{"compound": "ordered Mg₀.₅Cd₀.₂₅Hg₀.₂₅Te", "space_group": "I4̄, no. 82", "system": "point defect Sb_Te, 1 in 16", "method": "TASK", "remark": "doubtful", "net spin magnetisation per cell [Bohr magnetons]": 1.005, "largest local magnetic moment (spin contribution) [Bohr magnetons]": 0.245}
{"compound": "K₂ScTlCl₆", "space_group": "R3, no. 146", "system": "point defect Sr_K (site 1 of 2), 1 in 8", "method": "r2SCAN+rVV10", "net spin magnetisation per cell [Bohr magnetons]": 1, "largest local magnetic moment (spin contribution) [Bohr magnetons]": 0.227}
{"compound": "CuAlSnSe₄", "space_group": "I4̄, no. 82", "system": "point defect Br_Se, 1 in 20", "method": "DFT (PBEsol)", "net spin magnetisation per cell [Bohr magnetons]": 0.926, "largest local magnetic moment (spin contribution) [Bohr magnetons]": 0.141}
{"compound": "In₅AlAs₂Sb₄", "space_group": "Pm, no. 6", "system": "point defect Hf_In (site 1 of 5), 1 in 10", "method": "HSE06 hybrid DFT", "remark": "doubtful", "net spin magnetisation per cell [Bohr magnetons]": 0.500, "largest local magnetic moment (spin contribution) [Bohr magnetons]": 0.199}
{"compound": "SrPuO₄", "space_group": "R3̄m, no. 166", "system": "point defect S_O (4-fold site), 1 in 16", "method": "HSE06 hybrid DFT", "net spin magnetisation per cell [Bohr magnetons]": 8}
{"compound": "trigonal silver fulminate (AgNCO)", "space_group": "R3̄, no. 148", "system": "point defect P_C, 1 in 6", "method": "r2SCAN meta-GGA", "remark": "doubtful", "net spin magnetisation per cell [Bohr magnetons]": 0.500, "largest local magnetic moment (spin contribution) [Bohr magnetons]": 0.176}
{"compound": "ordered CdSe₀.₆₂₅Te₀.₃₇₅", "space_group": "P3m1, no. 156", "system": "neutral point defect V_Cd (site 2 of 8), 48-atom cell", "method": "r2SCAN meta-GGA", "remark": "doubtful", "net spin magnetisation per cell [Bohr magnetons]": 0.223, "largest local magnetic moment (spin contribution) [Bohr magnetons]": 0.082}
{"compound": "In2GaAl2As5", "space_group": "I-4m2", "system": "neutral As vacancy (next to 2 Ga and 2 In), 50-atom cell", "method": "DFT (PBEsol)", "remark": "doubtful", "net spin magnetisation per cell [Bohr magnetons]": 0.448, "largest local magnetic moment (spin contribution) [Bohr magnetons]": 0.040}
{"compound": "Mg₃Cd₃S₅Se", "space_group": "Pm, no. 6", "system": "point defect Ag_Mg (site 3 of 3), 1 in 6", "method": "DFT (PBEsol)", "remark": "doubtful", "net spin magnetisation per cell [Bohr magnetons]": 0.442, "largest local magnetic moment (spin contribution) [Bohr magnetons]": 0.084}
{"compound": "ordered GaP₀.₆₂₅As₀.₃₇₅", "space_group": "P3m1, no. 156", "system": "point defect Ge_Ga (site 2 of 8), 1 in 24", "method": "r2SCAN meta-GGA", "remark": "doubtful", "net spin magnetisation per cell [Bohr magnetons]": 0.250, "largest local magnetic moment (spin contribution) [Bohr magnetons]": 0.039}
{"compound": "Ba₂Ca₂PBiO", "space_group": "I4mm, no. 107", "system": "neutral point defect Caᵢ, 35-atom cell", "method": "vdW-DF2", "remark": "doubtful: the moment doesn't fit the electron count, so bands are partly filled on this k-mesh", "net spin magnetisation per cell [Bohr magnetons]": 1.499, "largest local magnetic moment (spin contribution) [Bohr magnetons]": 0.054}
{"compound": "CaF₂", "space_group": "Fm3̄m, no. 225", "system": "point defect Ni_Ca, 1 in 8", "method": "TASK", "net spin magnetisation per cell [Bohr magnetons]": 2, "largest local magnetic moment (spin contribution) [Bohr magnetons]": 1.820}
{"compound": "GaAl₂BN₄", "space_group": "I4̄, no. 82", "system": "point defect Sn_Ga, 1 in 5", "method": "DFT (PBEsol)", "remark": "doubtful", "net spin magnetisation per cell [Bohr magnetons]": 0.327, "largest local magnetic moment (spin contribution) [Bohr magnetons]": 0.006}
{"compound": "TiPt2Se3Te3", "space_group": "P3m1", "system": "Br substituting for Te (site 3 of 3), 1 in 12", "method": "HSE06+D3(BJ)", "net spin magnetisation per cell [Bohr magnetons]": 1.829, "largest local magnetic moment (spin contribution) [Bohr magnetons]": 0.551}
{"compound": "MgTe", "space_group": "R3m", "system": "In substituting for Mg (site 1 of 3), 1 in 21", "method": "AM05", "remark": "doubtful: the moment doesn't fit the electron count, so bands are partly filled on this k-mesh", "net spin magnetisation per cell [Bohr magnetons]": 0.749, "largest local magnetic moment (spin contribution) [Bohr magnetons]": 0.171}
{"compound": "ordered Cd₀.₄Zn₀.₆S₀.₄Te₀.₆", "space_group": "Cm, no. 8", "system": "point defect Ga_Cd (next to 4 Te), 1 in 6", "method": "HSE12s", "remark": "doubtful", "net spin magnetisation per cell [Bohr magnetons]": 0.500, "largest local magnetic moment (spin contribution) [Bohr magnetons]": 0.133}